formula, case, method, remark, result
"w-Al₀.₆₇Sc₀.₃₃N(0001) capacitor (Mo(110) electrodes, shorted, V = 0)", "8 cation planes thick, ordered alloy with zigzag chains of the rarer cation, bcc Mo strained to fit the film, abrupt single-domain model, with 1/3 N removed and 1/3 O added for each outermost cation at its top interface, polarized away from the top interface", RPBE on r2SCAN+rVV10 geometries, the same calculation in HSE06 missed its lab check, n-type SBH (polarization away from the interface) 0.93 eV; Φn (P pointing toward the interface) 1.27 eV; Φp (P pointing away from the interface) 2.10 eV; p-type Schottky barrier with polarisation pointing towards the interface 1.75 eV
a shorted capacitor of polar (Pca21) Hf0.5Zr0.5O2 (111) between Re(0001) electrodes, "6 cation planes thick, ordered alloy, hcp Re strained to fit the film, abrupt single-domain model, polarization counted from cubic fluorite", TASK on r2SCAN+rVV10 geometries, the same calculation in HSE06 missed its lab check, n-type SBH (polarization away from the interface) 1.98 eV; Φn (P pointing toward the interface) 2.13 eV; Φp (P pointing away from the interface) 3.33 eV; p-type Schottky barrier with polarisation pointing towards the interface 3.19 eV
a shorted capacitor of wurtzite Al0.67Sc0.33N (0001) on W(110) and under Al(111), "8 cation planes thick, ordered alloy with zigzag chains of the rarer cation, bcc W and fcc Al strained to fit the film, abrupt single-domain model, polarized away from the top interface", PBEsol with a finer k-mesh on r2SCAN+rVV10 geometries, the same calculation in HSE06 missed its lab check; an electrode reconstructed, n-type SBH (polarization away from the interface) 0.79 eV; Φn (P pointing toward the interface) 1.22 eV; Φp (P pointing away from the interface) 2.14 eV; p-type Schottky barrier with polarisation pointing towards the interface 1.71 eV
"HfN/ZnO/HfN stack in short circuit ((0001)-oriented wurtzite film, N-terminated (111) electrodes)", "tFE = 8 cation layers, HfN (rock salt) strained to the FE, abrupt interfaces, single domain", HSE06 band edges on the r2SCAN+rVV10 line-up, "this method missed its lab check; an electrode reconstructed; sensitive to the k-mesh; carriers spilled into the film in r2SCAN+rVV10, so barriers and fields reflect a pinned band edge, not the interface", n-type SBH (polarization away from the interface) -0.82 eV; Φn (P pointing toward the interface) 0.10 eV; Φp (P pointing away from the interface) 3.37 eV; p-type Schottky barrier with polarisation pointing towards the interface 2.45 eV
a shorted capacitor of tetragonal (P4mm) PbZr0.5Ti0.5O3 (001) between Ag(001) electrodes, "16 cation planes thick, ending in (Zr,Ti)O2 below and PbO above, ordered alloy, fcc Ag strained to fit the film, single domain, polarized toward the top interface", PBEsol with a finer k-mesh on r2SCAN+rVV10 geometries, the same calculation in HSE06 missed its lab check; sensitive to the k-mesh, n-type SBH (polarization away from the interface) 1.65 eV; Φn (P pointing toward the interface) 1.00 eV; Φp (P pointing away from the interface) 0.75 eV; p-type Schottky barrier with polarisation pointing towards the interface 1.40 eV
"RhAl/Zn₀.₆₇Mg₀.₃₃O/RhAl stack in short circuit ((0001)-oriented wurtzite film, Rh-terminated (001) electrodes)", "RhAl of CsCl structure type constrained to the film's in-plane cell, ordered alloy 8 cationic layers thick with minority cations along zigzag chains, one domain, sharp interfaces", HSE06 band edges on the r2SCAN+rVV10 line-up, this method missed its lab check; the electrode is strained by up to 5.8%, n-type SBH (polarization away from the interface) 0.70 eV; Φn (P pointing toward the interface) 0.92 eV; Φp (P pointing away from the interface) 2.76 eV; p-type Schottky barrier with polarisation pointing towards the interface 2.53 eV
ferroelectric Pca2_1 HfO₂(001) film sandwiched between Ti-terminated TiN(111) electrodes under short-circuit conditions, "NaCl-type TiN strained onto a film of 10 cation planes, sharp-interface monodomain model, polarization relative to the cubic CaF₂-type structure", PBEsol with a finer k-mesh on r2SCAN+rVV10 geometries, the same calculation in HSE06 missed its lab check, n-type SBH (polarization away from the interface) 1.00 eV; Φn (P pointing toward the interface) 1.09 eV; Φp (P pointing away from the interface) 3.38 eV; p-type Schottky barrier with polarisation pointing towards the interface 3.30 eV
a shorted capacitor of polar (Pca21) Hf0.5Zr0.5O2 (001) between Ta-ended TaN(111) electrodes, "8 cation planes thick, ordered alloy, rock-salt TaN strained to fit the film, abrupt single-domain model, polarization counted from cubic fluorite, with 1 O removed for each outermost cation at its top interface, polarized away from the top interface", r2SCAN+rVV10, the same calculation in HSE06 missed its lab check, n-type SBH (polarization away from the interface) 1.53 eV; Φn (P pointing toward the interface) 1.85 eV; Φp (P pointing away from the interface) 3.09 eV; p-type Schottky barrier with polarisation pointing towards the interface 2.77 eV
shorted metal-ferroelectric-metal structure of Pca2_1 HfO₂(111) with Ru(0001) as top and bottom electrodes, "6 cation planes thick, hcp Ru strained to fit the film, abrupt single-domain model, polarization counted from cubic fluorite, with 1/2 N added for each outermost cation at its top interface, polarized toward the top interface", r2SCAN+rVV10, the same calculation in HSE06 missed its lab check, n-type SBH (polarization away from the interface) 2.16 eV; Φn (P pointing toward the interface) 2.51 eV; Φp (P pointing away from the interface) 2.82 eV; p-type Schottky barrier with polarisation pointing towards the interface 2.47 eV
a shorted capacitor of tetragonal (P4mm) KNbO3 (001) between Ir(001) electrodes, "16 cation planes thick, ending in NbO2 below and KO above, fcc Ir strained to fit the film, abrupt single-domain model, polarized toward the top interface", LDA on r2SCAN+rVV10 geometries, "the same calculation in HSE06 missed its lab check; sensitive to the k-mesh; a band edge is near the Fermi level in r2SCAN+rVV10, so carriers may spill into the film", n-type SBH (polarization away from the interface) 0.12 eV; Φn (P pointing toward the interface) -0.11 eV; Φp (P pointing away from the interface) 1.41 eV; p-type Schottky barrier with polarisation pointing towards the interface 1.64 eV
shorted metal-ferroelectric-metal structure of Pca2_1 Hf₀.₅Zr₀.₅O₂(001) with Mo(111) as top and bottom electrodes, "8-cation-layer monodomain ordered-alloy film, abrupt interfaces, body-centered cubic molybdenum strained to match, cubic fluorite as the polarization reference", LDA on r2SCAN+rVV10 geometries, the same calculation in HSE06 missed its lab check; the electrode is strained by up to 6.3%; an electrode reconstructed, n-type SBH (polarization away from the interface) 1.02 eV; Φn (P pointing toward the interface) 2.05 eV; p-type Schottky barrier with polarisation pointing towards the interface 1.96 eV
shorted capacitor of wurtzite Al0.67Sc0.33N (0001) on Pt(111) and under Zr-ended ZrN(111), "8 cation planes thick, ordered alloy with zigzag chains of the rarer cation, fcc Pt and rock-salt ZrN strained to fit the film, abrupt single-domain model, polarized toward the top interface", PBEsol on r2SCAN+rVV10 geometries, the same calculation in HSE06 missed its lab check; a band edge may be pinned at the Fermi level, n-type SBH (polarization away from the interface) 1.38 eV; Φn (P pointing toward the interface) 0.23 eV; Φp (P pointing away from the interface) 1.14 eV; p-type Schottky barrier with polarisation pointing towards the interface 2.29 eV
"w-Al₀.₇₅Y₀.₂₅N(0001) capacitor (Ni(111) electrodes, shorted, V = 0)", "single-domain film of 8 cation layers, minority cations ordered in zigzag chains, sharp interfaces, fcc Ni electrodes strained to the film lattice", PBEsol on r2SCAN+rVV10 geometries, the same calculation in HSE06 missed its lab check, n-type SBH (polarization away from the interface) 1.12 eV; Φn (P pointing toward the interface) 1.50 eV; Φp (P pointing away from the interface) 1.60 eV; p-type Schottky barrier with polarisation pointing towards the interface 1.22 eV
a shorted capacitor of wurtzite AlN (0001) between Pt(111) electrodes, "8 cation planes thick, fcc Pt strained to fit the film, abrupt single-domain model, with 1/3 N removed and 1/3 O added for each outermost cation at its top interface, polarized toward the top interface", LDA on r2SCAN+rVV10 geometries, the same calculation in HSE06 missed its lab check; an electrode reconstructed, n-type SBH (polarization away from the interface) 3.08 eV; Φn (P pointing toward the interface) 2.31 eV; Φp (P pointing away from the interface) 1.21 eV; p-type Schottky barrier with polarisation pointing towards the interface 1.98 eV
a shorted capacitor of polar (Pca21) Hf0.5Zr0.5O2 (001) between Ti-ended TiN(111) electrodes, "8 cation planes thick, ordered alloy, rock-salt TiN strained to fit the film, abrupt single-domain model, polarization counted from cubic fluorite, with 1/2 O removed and 1/2 F added for each outermost cation at its top interface, polarized away from the top interface", TASK on r2SCAN+rVV10 geometries, the same calculation in HSE06 missed its lab check; the film became distorted at an interface, n-type SBH (polarization away from the interface) 1.13 eV; Φn (P pointing toward the interface) 0.53 eV; Φp (P pointing away from the interface) 4.18 eV; p-type Schottky barrier with polarisation pointing towards the interface 4.78 eV
ferroelectric Pca2_1 Hf₀.₅Zr₀.₅O₂(001) film sandwiched between O-terminated RuO₂(100) electrodes under short-circuit conditions, "8 cation planes thick, ordered alloy, rutile RuO2 strained to fit the film, abrupt single-domain model, polarization counted from cubic fluorite, with 1/2 O removed for each outermost cation at its top interface, polarized away from the top interface", PBEsol on r2SCAN+rVV10 geometries, the same calculation in HSE06 missed its lab check; sensitive to spin, n-type SBH (polarization away from the interface) 1.83 eV; Φn (P pointing toward the interface) 1.47 eV; Φp (P pointing away from the interface) 2.20 eV; p-type Schottky barrier with polarisation pointing towards the interface 2.55 eV
shorted capacitor of tetragonal (P4mm) PbZr0.5Ti0.5O3 (001) between Ru(0001) electrodes, "11 cation planes thick, ending in PbO, ordered alloy, hcp Ru strained to fit the film, single domain", LDA on r2SCAN+rVV10 geometries, the same calculation in HSE06 missed its lab check; an interface reacted, n-type SBH (polarization away from the interface) 0.60 eV; Φn (P pointing toward the interface) 1.16 eV; Φp (P pointing away from the interface) 1.73 eV; p-type Schottky barrier with polarisation pointing towards the interface 1.17 eV
short-circuited Cr(111)/HfO₂(111)/Cr(111) capacitor with the film in the ferroelectric Pca2_1 phase, "6-cation-layer film, bcc-Cr strained to the film lattice, abrupt monodomain model, polarization referenced to the cubic fluorite phase", PBEsol with a finer k-mesh on r2SCAN+rVV10 geometries, the same calculation in HSE06 missed its lab check; the electrode is strained by up to 5.6%; sensitive to spin, n-type SBH (polarization away from the interface) 1.17 eV; Φn (P pointing toward the interface) 1.58 eV; Φp (P pointing away from the interface) 3.24 eV; p-type Schottky barrier with polarisation pointing towards the interface 2.84 eV
shorted metal-ferroelectric-metal structure of Pca2_1 ZrO₂(001) with W(110) as top and bottom electrodes, "8 cation planes thick, bcc W strained to fit the film, abrupt single-domain model, polarization counted from cubic fluorite, with 1/2 F added for each outermost cation at its top interface, polarized toward the top interface", LDA on r2SCAN+rVV10 geometries, the same calculation in HSE06 missed its lab check, n-type SBH (polarization away from the interface) 1.28 eV; Φn (P pointing toward the interface) 1.44 eV; Φp (P pointing away from the interface) 2.52 eV; p-type Schottky barrier with polarisation pointing towards the interface 2.37 eV
a shorted capacitor of tetragonal (P4mm) BaTiO3 (001) between Ru(0001) electrodes, "11 cation planes thick, ending in TiO2, hcp Ru strained to fit the film, abrupt single-domain model", LDA on r2SCAN+rVV10 geometries, "the same calculation in HSE06 missed its lab check; carriers spilled into the film in r2SCAN+rVV10, so barriers and fields reflect a pinned band edge, not the interface", n-type SBH (polarization away from the interface) -0.03 eV; Φn (P pointing toward the interface) -0.28 eV; Φp (P pointing away from the interface) 1.77 eV; p-type Schottky barrier with polarisation pointing towards the interface 2.02 eV
tetragonal P4mm PbZr₀.₅Ti₀.₅O₃(001) ferroelectric capacitor with Rh(001) electrodes under short-circuit boundary conditions, "t = 17 cation planes, (Zr,Ti)O₂ at both ends, ordered alloy, fcc Rh electrode adopting the film lattice, abrupt interfaces, monodomain", RPBE on r2SCAN+rVV10 geometries, the same calculation in HSE06 missed its lab check; the electrode is strained by up to 6.0%, n-type SBH (polarization away from the interface) 1.26 eV; Φn (P pointing toward the interface) 0.35 eV; Φp (P pointing away from the interface) 1.24 eV; p-type Schottky barrier with polarisation pointing towards the interface 2.15 eV
a shorted capacitor of polar (Pca21) Hf0.5Zr0.5O2 (001) between Si-ended WSi2(001) electrodes, "8 cation planes thick, ordered alloy, tetragonal WSi2 strained to fit the film, abrupt single-domain model, polarization counted from cubic fluorite", PBEsol with a finer k-mesh on r2SCAN+rVV10 geometries, the same calculation in HSE06 missed its lab check, Φn (P pointing toward the interface) 1.96 eV
shorted metal-ferroelectric-metal structure of Pca2_1 ZrO₂(111) with Ru(0001) as top and bottom electrodes, "6 cation planes thick, hcp Ru strained to fit the film, abrupt single-domain model, polarization counted from cubic fluorite, with 1 O removed for each outermost cation at its top interface, polarized toward the top interface", LDA on r2SCAN+rVV10 geometries, the same calculation in HSE06 missed its lab check, n-type SBH (polarization away from the interface) 1.23 eV; Φn (P pointing toward the interface) 0.97 eV; Φp (P pointing away from the interface) 2.52 eV; p-type Schottky barrier with polarisation pointing towards the interface 2.79 eV
shorted capacitor of polar (Pca21) Hf0.5Zr0.5O2 (001) on Ti-ended TiN(111) and under Au(111), "8 cation planes thick, ordered alloy, rock-salt TiN and fcc Au strained to fit the film, abrupt single-domain model, polarization counted from cubic fluorite, polarized away from the top interface", TASK on r2SCAN+rVV10 geometries, the same calculation in HSE06 missed its lab check; the film became distorted at an interface, n-type SBH (polarization away from the interface) 2.71 eV; Φn (P pointing toward the interface) 0.56 eV; Φp (P pointing away from the interface) 2.65 eV; p-type Schottky barrier with polarisation pointing towards the interface 4.79 eV
Rh(110)/P21/c-ZrO₂(001)/Rh(110) heterostructure in short circuit, "8 cation planes, clamped to the polar-phase lattice, diad axis a along the polar phase's long axis, fcc rhodium electrodes lattice-matched to the film, ideally abrupt, monodomain", TASK on r2SCAN+rVV10 geometries, the same calculation in HSE06 missed its lab check, n-type Schottky barrier height ΦBn (mean of the two interfaces) 1.73 eV; hole Schottky barrier φp (top and bottom interface average) 3.22 eV
"TiN/Al₀.₆₇Sc₀.₃₃N/TiN stack in short circuit ((0001)-oriented wurtzite film, Ti-terminated (111) electrodes)", "8 cation layers, zigzag-chain ordered alloy, rock-salt TiN lattice-matched to the film, abrupt monodomain, interfacial electrode metal plane at the top interface substituted by Ta, polarization directed away from the top interface", LDA on r2SCAN+rVV10 geometries, the same calculation in HSE06 missed its lab check; the electrode is strained by up to 5.6%; an electrode reconstructed, n-type SBH (polarization away from the interface) 0.49 eV; Φn (P pointing toward the interface) 1.39 eV; Φp (P pointing away from the interface) 2.37 eV; p-type Schottky barrier with polarisation pointing towards the interface 1.46 eV
ferroelectric Pca2_1 ZrO₂(001) film sandwiched between N-terminated WN(0001) electrodes under short-circuit conditions, "8 cation layers thick, NiAs-type WN strained to match the film, abrupt interfaces, single domain, polarization referenced to cubic fluorite", TASK on r2SCAN+rVV10 geometries, the same calculation in HSE06 missed its lab check; the electrode is strained by up to 6.8%; an electrode reconstructed, n-type SBH (polarization away from the interface) 1.50 eV; p-type Schottky barrier with polarisation pointing towards the interface 1.39 eV
"w-Al₀.₆₇Sc₀.₃₃N(0001) capacitor (Pt(111) electrodes, shorted, V = 0)", "8 cation planes thick, ordered alloy with zigzag chains of the rarer cation, fcc Pt strained to fit the film, single domain, with In in place of all the outermost cations at its top interface, polarized toward the top interface", PBEsol with a finer k-mesh on r2SCAN+rVV10 geometries, "the same calculation in HSE06 missed its lab check; a band edge is near the Fermi level in r2SCAN+rVV10, so carriers may spill into the film", n-type SBH (polarization away from the interface) 1.66 eV; Φn (P pointing toward the interface) 2.87 eV; Φp (P pointing away from the interface) 1.29 eV; p-type Schottky barrier with polarisation pointing towards the interface 0.08 eV
Pca21 HfO₂(001) capacitor with VO₂-terminated SrVO₃(001) electrodes under short-circuit boundary conditions, "8 cation monolayers, strained cubic perovskite SrVO₃ fitted to the film, sharp single-domain model, polarization zero in cubic fluorite", RPBE on r2SCAN+rVV10 geometries, the same calculation in HSE06 missed its lab check; the electrode is strained by up to 7.2%; an electrode reconstructed; sensitive to spin, n-type SBH (polarization away from the interface) 2.22 eV; Φn (P pointing toward the interface) 3.06 eV; Φp (P pointing away from the interface) 2.38 eV; p-type Schottky barrier with polarisation pointing towards the interface 1.54 eV
short-circuited CoSi₂(001)/Hf₀.₅Zr₀.₅O₂(001)/CoSi₂(001) capacitor with a ferroelectric Pca2_1 film and Si-terminated electrodes, "8 cation planes thick, ordered alloy, fluorite-type CoSi2 strained to fit the film, abrupt single-domain model, polarization counted from cubic fluorite, with 1/2 F added for each outermost cation at its top interface, polarized away from the top interface", PBEsol on r2SCAN+rVV10 geometries, the same calculation in HSE06 missed its lab check; the electrode is strained by up to 5.1%; an electrode reconstructed, n-type SBH (polarization away from the interface) 1.28 eV; Φn (P pointing toward the interface) 1.33 eV; Φp (P pointing away from the interface) 2.73 eV; p-type Schottky barrier with polarisation pointing towards the interface 2.69 eV
a shorted capacitor of wurtzite Al0.86B0.14N (0001) between Ir(111) electrodes, "8 cation planes thick, ordered alloy with zigzag chains of the rarer cation, fcc Ir strained to fit the film, abrupt single-domain model", LDA on r2SCAN+rVV10 geometries, the same calculation in HSE06 missed its lab check, n-type SBH (polarization away from the interface) 3.14 eV; Φn (P pointing toward the interface) 2.50 eV; Φp (P pointing away from the interface) 1.33 eV; p-type Schottky barrier with polarisation pointing towards the interface 1.97 eV
"w-Al₀.₈₆B₀.₁₄N(0001) capacitor (Rh(111) electrodes, shorted, V = 0)", "single-domain film of 8 cation layers, minority cations ordered in zigzag chains, sharp interfaces, fcc Rh electrodes strained to the film lattice", PBEsol with a finer k-mesh on r2SCAN+rVV10 geometries, the same calculation in HSE06 missed its lab check, n-type SBH (polarization away from the interface) 3.19 eV; Φn (P pointing toward the interface) 2.39 eV; Φp (P pointing away from the interface) 1.18 eV; p-type Schottky barrier with polarisation pointing towards the interface 1.98 eV